Calculated properties

compound & space group & functional & remark & ΔE$_f$ [eV per atom] & measured \\
\hline
TaNb4Mo5 & P4/mmm & GAM & - & -0.12 & - \\
Ga$_4$PdCa & Cmcm & DFT-PBEsol & - & -0.55 & - \\
GeSi$_2$C$_2$ & R3m & rev-vdW-DF2 & - & 0.15 & - \\
HfSbTe$_4$ & C2 & PET-OMAD-S (machine-learned potential) & doubtful: it includes the strain energy of another functional's geometry & -0.40 & - \\
FeB-type manganese monoboride & - & SevenNet-l3i5 (machine-learned potential) & - & -0.30 & formation enthalpy = -75.3 kJ/mol (298 K) \\
MgCd3Zn6S10 & Pm & DFT (r2SCAN) & - & -0.96 & - \\
PtCu2Al3 & P-3m1 & DFT-PBEsol & - & -0.49 & - \\
Ru$_7$Ni & Fm$\bar{3}$m & SevenNet-0 (machine-learned potential) & - & 0.10 & - \\
KCsTeF$_6$ & P312 & SevenNet-l3i5 (machine-learned potential) & - & -2.54 & - \\
Al$_5$Cu$_3$NiIr & P4mm & BEEF-vdW & - & -0.43 & - \\
Ti2Cu3Al & Cmmm & BEEF-vdW & - & -0.13 & - \\
CuAgCo$_5$ & I4mm & PET-OMat-S (machine-learned potential) & - & 0.20 & - \\
Ni$_3$CoSc$_4$ & Pmm2 & DFT-PBEsol & - & -0.42 & - \\
Ir$_5$NiCr$_2$ & I4/mmm & PET-OMat-S (machine-learned potential) & - & -0.16 & - \\
NiCaSi$_2$ & P6$_3$/mmc & DFT (r2SCAN) & - & -0.60 & - \\
ULi$_2$O$_3$ & C2/m & rMS-RPBEl & doubtful: it includes the strain energy of another functional's geometry & -2.27 & - \\
Ga5NPAs3 & Cm & PET-OMat-S+D3(BJ) (machine-learned potential) & - & -0.27 & - \\
Cr2Ru & P-3m1 & DFT (r2SCAN) & doubtful & 0.14 & - \\
RhUSb & F$\bar{4}$3m & DFT-PBEsol & - & -0.39 & - \\
SnCsTe$_2$ & I4/mcm & vdW-DF-cx & - & -0.70 & - \\
SrLi2Ni & Cmcm & hybrid DFT (HSE06) & - & 0.07 & - \\
Zr$_8$SiC$_3$ & R$\bar{3}$m & DFT-PBEsol & - & -0.55 & - \\
PbInTe$_2$ & P4/mmm & SCAN & doubtful: it includes the strain energy of another functional's geometry & -0.33 & - \\
Al$_2$In$_4$N$_5$As & P3m1 & DFT (LDA) & doubtful: it includes the strain energy of another functional's geometry & -0.46 & - \\